First-principles data

ordered Cd₀.₅Zn₀.₅S in P3m1 by PBEsol -> a-axis length 3.932 Å, cell length c 19.56 Å
In4SbPAs2 in Pm by PBEsol -> mixing energy relative to In₂PAs and In₂SbAs in the R3m structure 13.30 meV per atom
Cr1 Cs1 S2 in R-3m by PBEsol -> magnetic moment per atom 0.75 μB/atom
magnesium oxide (MgO) in Pm-3n, neutral Mgᵢ, in the magnesium-rich limit, using a cell of 24 atoms by PBE -> E_f 2.05 eV
(010) Ge2 N4 Sn1 surface in P2₁/m, 8.1 Å thin film by PBE0@PBE -> valence band maximum below the vacuum level 6.97 eV
(110) β-silicon carbide surface, H-passivated thin film, t = 15.5 Å by r²SCAN -> electron affinity 3.20 eV
C3 Ge1 Pb2 Si2 in Fmm2 by optB88-vdW -> density of states N(E) averaged over approximately EF ± 0.4 eV 0.300 states/eV per atom
Hf6 In1 N8 Zr1 in Fm-3m by PET-OMAD-S (machine-learned potential) -> K0 257 GPa
(001) rocksalt scandium nitride surface, 6.8 Å thin film by WC -> valence band maximum below the vacuum level 3.50 eV
(11-20) wurtzite indium nitride surface in P6₃mc, 5.4 Å thin film by PBE+D3(BJ) (remark: doubtful: it includes the strain energy of another functional's geometry) -> surface formation energy 1.61 J m⁻²
(0001) rh-indium oxide surface, 4.9 Å thin film by rev-vdW-DF2 -> calculated lowest direct band-gap energy E_dir 1.090 eV [experimental value: bulk In2O3 (cubic, Ia-3): band gap = 2.8 eV]
argutite (germanium dioxide), (110)-oriented surface, 12.5 Å thin film by PBEsol -> valence band maximum below the vacuum level 7.92 eV
(010) m-hafnium oxide surface, 10.3 Å thin film by PBEsol -> calculated energy gap 1.89 eV [experimental value: bulk HfO2 (monoclinic, P21/c): band gap = 5.7 eV]
(10-10) Hf1 Re2 surface in P6₃/mmc, 9.0 Å thin film by MACE-MPA-0 (machine-learned potential) -> surface formation energy 2.66 J m⁻²
C3 Ta1 W2 in Pm by r²SCAN -> density of states N(E) averaged over approximately EF ± 0.4 eV 0.445 states/eV per atom
GST124 (GeSb₂Te₄) in R3m, Ag_Ge, 1/4 substitution by SevenNet-0 (machine-learned potential) (remark: doubtful: it includes the strain energy of another functional's geometry) -> substitution energy E_sub 0.33 eV
In5P2AsSb2 in Cm, neutral P vacancy (site 2 of 2), 30-atom cell, from the pure elements by r²SCAN (remark: doubtful) -> E_f 2.65 eV
In3As2Sb in P3m1, (11-20) surface, 4.4 Å film by PET-OMat-S (machine-learned potential) -> surface formation energy 0.32 J m⁻²
La7 Ni3 in P6₃mc, Pd_Ni, x_Pd = 8.33% by PBE -> density of states N(E) averaged over approximately EF ± 0.4 eV 1.187 states/eV per atom
ordered Ge₀.₈₁₂₅Si₀.₁₈₇₅ in Cm, neutral V_Ge (site 1 of 10), simulation box of 32 atoms by optB88-vdW -> calculated electronic gap between occupied and empty levels 0.000 eV
In2GaAlAsP3 in Cm by PET-OMAD-S (machine-learned potential) -> average volume per atom 23.3 Å³/atom
Ge1 Sb2 Se4 in R3m by PET-MAD-S 1.6 (machine-learned potential) (remark: doubtful: it includes the strain energy of another functional's geometry) -> ΔHf -0.21 eV per atom
Nb1 S1 Se1 in P6₃mc, isolated sheet, N = 2 layers by PBE+rVV10L -> total DOS at the Fermi energy 0.980 states/eV per atom
Mo3S4Se2 in Cm by PBE+D3(BJ) -> ΔHf -0.90 eV per atom
C6 Si5 Sn1 in P3m1, neutral V_C (site 3 of 6), simulation box of 48 atoms by PBE -> mean radial displacement of the defect's first coordination shell (positive outward) -0.063 Å, largest displacement magnitude among host-lattice atoms 0.119 Å
boron nitride (BN), Si_B in a sheet, biaxially strained in plane by +1.6%, doped at 1 in 16 by PBEsol (remark: doubtful) -> electron affinity 2.90 eV
Nb1 O5 Ta1 in Pmc2₁ by SevenNet-0+D3(BJ) (machine-learned potential) (remark: doubtful: it relaxed to a cell whose proportions differ from the given one's by over 8%) -> mixing energy relative to Ta₂O₅ and Nb₂O₅ in the Pbam structure 1.636 meV per atom
HgZn3S2Te2 in P3m1, I substituting for Te (site 1 of 4), 1 in 12 by PBEsol -> substitution energy E_sub 0.35 eV
Co2 Sn2 Th1 in P4/nmm by PBEsol -> ΔHf -0.37 eV per atom
zincblende gallium nitride by PBE -> a-axis length 4.548 Å, D_calc 5.910 g/cm³, mean NN distance 1.970 Å, Ga–neighbour distance averaged over the 4 closest atoms 1.970 Å [experimental value: a = 4.5 Å (zincblende, 298 K), density = 6.095 g/cm³ (zincblende)]
C1 Ge2 Si9 in P3m1 by HSE06 -> calculated electronic gap between occupied and empty levels 0.000 eV
antimony trisulfide (Sb₂S₃) in R-3m, isolated sheet, number of layers: 1 by HSEsol -> calculated energy gap 1.14 eV [experimental value: bulk Sb2S3 (orthorhombic, Pnma): band gap = 1.7 eV (300 K)]